Crystal	Symmetry	System	Functional	Remark	Result
In2O3 in the amorphous state	-	O atom (bonded to 4 In at 2.17 to 2.27 Å), non-defective cell, melt-quench realization 1	r2SCAN	such values missed their lab check; a learned potential made the glass	C_Q(¹⁷O) 3.98 MHz; asymmetry parameter η of the electric field gradient tensor 0.18
Si dangling bond backed by two Si and one Ge near the interface of the HfO2/SiO2 stack on Si0.75Ge0.25(001) strained to Si	-	0.4 Å into the Si0.75Ge0.25 from interface 1, the upper (001) face of Si0.75Ge0.25 against SiO2, total charge 0, reaction: Si• + H2O → Si-OH + H	RPBE + transition-state theory with a kT/h prefactor	one path at one site in one model; the released atom ends up bonded, not free; an end point may not be fully relaxed; the start differs between HSE06 and r2SCAN; not checked against measurements	log10(k_forward [s⁻¹]), ZPE included, at 125 °C 4.6; log10(k_forward [s⁻¹]), ZPE included, at 400 °C 8.2
monoclinic hafnia	-	Sn_Hf center, charge +1, spin 1/2, about C1 symmetry, nucleus: O with 2 Hf at 2.05 to 2.08 Å and 1 Sn at 2.10 Å, 2.71 Å from the atom with the most spin	HSE06	-	principal component of A(¹⁷O) with the smallest absolute value 2.48 MHz; intermediate-magnitude principal value of the ¹⁷O hyperfine tensor 2.67 MHz; oxygen-17 hyperfine interaction tensor eigenvalue farthest from zero -18.2 MHz; core contribution to the ¹⁷O Fermi contact term 5.52 MHz
C/O co-substituted wurtzite-type Al0.67Sc0.33N with anion fractions x_C = 4.17% and x_O = 4.17%	-	relaxed lattice parameters and positions (zero stress), one Al32Sc16C2N44O2 SQS, no configurational averaging	r2SCAN+rVV10	-	theoretical density 3.387 g cm⁻³; effective polar phonon frequency perpendicular to c 608 cm^-1; effective polar phonon frequency along the c axis 471 cm^-1
methylated a-SiO2 slab modeling SiOCH, bearing 2.8 Si-CH3 groups and 1.4 OH groups per nm²	-	tetrakis(dimethylamido)hafnium adsorbed on a full inhibitor layer of (dimethylamino)trimethylsilane (bound by SiMe3(NMe2) + H* → SiC3H9* + C2H7N; 0.7 per nm²), 1.45 nm² supercell	rev-vdW-DF2//r2SCAN+rVV10	not checked against measurements; one patch of a glass that a learned potential made; the slab may have a lower form	molecular adsorption energy (negative if bound) -0.77 eV
gaseous ZnCl2(NH3)⁺	-	doublet, cation of: amminedichlorozinc	ωB97X-D3(BJ)	-	r(Zn-Cl) (center to ligand) 2.198 Å; distance between Zn and N 1.977 Å; Cl-Zn-Cl bond angle 76 degrees; smallest chlorine–zinc–nitrogen angle 141 degrees; largest angle subtended at Zn by Cl and N 142 degrees
a bilayer of α-In2Se3-type In2S3 (fourfold side up) on α-In2Se3-type In2S3 (fourfold side down) in AbBcA BaCcB stacking	-	sites lettered from the bottom, anions in capitals, doped by two symmetric gates, carriers at 300 K, atoms held fixed	LDA	not checked against measurements	fraction of carriers in layer 1 from the bottom at an electron density of 0.3×10¹³ cm⁻² 0.49; fraction of carriers in layer 2 from the bottom at an electron density of 0.3×10¹³ cm⁻² 0.51; fraction of carriers in layer 1 from the bottom at an electron density of 1×10¹³ cm⁻² 0.49; fraction of carriers in layer 2 from the bottom at an electron density of 1×10¹³ cm⁻² 0.51; fraction of carriers in layer 1 from the bottom at an electron density of 3×10¹³ cm⁻² 0.49; fraction of carriers in layer 2 from the bottom at an electron density of 3×10¹³ cm⁻² 0.51
the aqueous oxidation of the Si-B bond of Si(OH)3-BH3⁻ (a cluster model of boron-doped silicon) by H2O2	-	3 further explicit waters, etchant at 1 mol/L, one-step oxidation	PBE0-D3(BJ)/SMD//B3LYP-D4	this method missed its lab check; the change with temperature is unreliable; B3LYP-D4 and ωB97M-V disagree, so the saddle may be misplaced	log₁₀(k_TST/s⁻¹) per bond (80 °C, [etchant] = 1 M) -6.2
aqueous [MoO2(C4H5O6)(OH)(H2O)]	-	distorted octahedral, singlet, ligand bound by 1 alcohol OH and 1 carboxyl O, protonated at alcohol O, carboxyl O and coordinated alcohol O; ligand, in any protonation state: L-tartrate	ωB97M-V/SMD//B3LYP-D4 with no outer waters	-	ε_HOMO -10.640 eV; ε_LUMO (orbital may be diffuse) -0.193 eV; ΔE_solv (continuum model) -177.5 kJ/mol; dipole moment 15.07 D
w-AlN with 6.25% Hf and 2.08% compensating vacancies on the cation sublattice	-	(0001) film, equibiaxial strain +2%, one SQS realization, cell contents Al44Hf3N48	r2SCAN+rVV10	-	mean net Bader charge of Al 2.50 e; mean net Bader charge of Hf 2.36 e; mean net Bader charge of N -2.44 e
diamond (carbon)	-	Tc_C center, charge-state-specific ground-state geometry	HSE06	-	(1+/0) level relative to the valence band maximum 1.19 eV; pressure coefficient of the (+1/0) transition level relative to the valence band maximum -1 meV/GPa; pressure coefficient of the depth of the (+1/0) charge transition level below the conduction band edge 6 meV/GPa
Pt5ZnAs	P4/mmm	r2SCAN structure	PBEsol + Boltzmann transport with a constant mean free path	the same calculation in r2SCAN missed its lab check	apparent carrier concentration from the magnitude of the mean Hall coefficient at 295 K 1.25 ×10²² cm⁻³; μH/λ at 295 K (mean free path λ in nm) 3.42 cm2/V·s
InGaZnO4 in the amorphous state	-	Zn atom (bonded to 4 O; to 3 O without the defect; 2.62 Å from the defect) at an O vacancy (charge +2; the missing O was bonded to 1 Ga and 2 Zn; nearest metals Zn at 1.9 Å, Ga at 2.1 Å, Zn at 2.6 Å, Zn at 2.8 Å and Zn at 3.3 Å)	HSE06 on r2SCAN geometries	such values missed their lab check; a learned potential made the glass	⁶⁷Zn NQCC (C_Q) -31.4 MHz
beta-gallium(III) oxide	C2/m	nearest-neighbor Cl_O–N_O pair, charge-state-specific ground-state geometry	r2SCAN	its two charges lie on unlike sites or axes; not checked against measurements	(1+/0) level relative to the valence band maximum 1.09 eV; pressure coefficient of the (+1/0) transition level relative to the valence band maximum 4 meV/GPa; pressure coefficient of the depth of the (+1/0) charge transition level below the conduction band edge 41 meV/GPa
cubic scandia	-	V_O center, charge-state-specific ground-state geometry	DD-r2SCAN	not checked against measurements	lowest principal value of the force dipole tensor at defect charge q = +2, Fermi level at the top of the valence band (positive when it dilates the crystal) 1.0 eV; intermediate principal value of the elastic dipole tensor (positive = expansive) for charge state +2, Fermi level at the VBM 3.5 eV; most positive principal value of the elastic dipole tensor for charge state +2, Fermi level pinned at the VBM (positive for an expansive defect) 6.2 eV
dissociation of adsorbed BH into adsorbed B and H on Mo(110)	-	-	RPBE//rev-vdW-DF2	not checked against measurements	ΔrE for separately adsorbed species 0.01 eV
vacant O site near the boundary between non-crystalline Al2O3 and non-crystalline InGa3Zn2O8	-	4.9 angstroms inside the InGa3Zn2O8 (amorphous) from interface 1	r2SCAN	one site in one model; shallow levels aren't counted; a lower structure may be missing	stable charge state q for any EF in the a-InGa3Zn2O8 gap 2 e
GaPtLi2	F-43m	-	r2SCAN+SOC	not checked against measurements	combined area of the spin-up and spin-down Fermi surfaces 34.1 Å⁻²; ⟨vF⟩ 9.76 ×10⁵ m/s; Fermi-level DOS per atom 0.323 states/(eV atom)
Th segregated to the coincidence interface between Ir(111) and TiN(001)	-	solute coverage 1 atom per 1.02 nm², 16:11 coincidence cell, 4.3° rotation, TiN strained 3.6% and 0.3%	PBEsol	the same calculation in r2SCAN missed its lab check; an idealized interface, with no sites tried inside the TiN	free-surface minus interface segregation energy per solute atom (Rice-Wang, negative = embrittling), with the solute on the TiN fracture surface 3.43 eV
surface reaction SiBr3N(CH3)2(ads) → SiBr2N(CH3)2(ads) + Br(ads) on C49-TiSi2(021) with Si termination (lattice parameters a < c < b)	-	-	rev-vdW-DF2	this method missed its lab check	activation energy from the adsorbed reactant 0.31 eV; apparent activation energy relative to the gas-phase reactant -0.44 eV
ordered Hf0.5Zr0.5O2	Cmmm	H_i center	DD-RSH-CAM	a lower state may be missing; the carriers may be the host's own; a further charge may be stable; this method missed its lab check	highest stable charge q 1 e; q_min (lowest stable charge state) -1 e
Pt3Ta	Pmmn	r2SCAN-optimized geometry with lattice parameters a < c < b	PBEsol + Boltzmann transport with a constant relaxation time	the same calculation in r2SCAN missed its lab check on Hall coefficients for a constant mean free path; so anisotropic that a polycrystal's value can lie far from the mean	low-field Hall coefficient R0 for H ∥ a at T = 295 K 7.71 ×10⁻¹⁰ m³/C; ordinary low-field Hall coefficient RH for B ∥ b at 295 K (negative for electrons) 4.17 ×10⁻¹⁰ m³/C; RH (ordinary, B → 0, B ∥ c, T = 295 K, negative if electron-like) 2.68 ×10⁻¹⁰ m³/C; directionally averaged low-field Hall coefficient R0 at T = 295 K 4.86 ×10⁻¹⁰ m³/C
ZrCuSi2	P4/nmm	r2SCAN structure	HSE06	-	G/A (ballistic) across (001) 0.368 ×10¹⁵ S/m²; G/A (ballistic) across (100) 0.549 ×10¹⁵ S/m²; G/A (ballistic) across (110) 0.499 ×10¹⁵ S/m²; G/A (ballistic) across (101) 0.539 ×10¹⁵ S/m²; G/A (ballistic) across (111) 0.501 ×10¹⁵ S/m²
the gas-phase reaction GeCl3(dmae) → GeCl3 + dmae	-	dmae: 2-dimethylaminoethoxo	ωB97M-V//PBE0-D3(BJ)	not checked against measurements	BDE_298 366.3 kJ/mol; ΔGr at 298 K and 1 bar 301 kJ/mol; ΔGr at 500 K and 1 bar 256 kJ/mol; ΔGr at 700 K and 1 bar 211 kJ/mol